DFT results

Q: What does DFT (r2SCAN) give for KTl2Au3Te3 [R-3c]?
A: The atomic volume is 30.8 A^3/atom.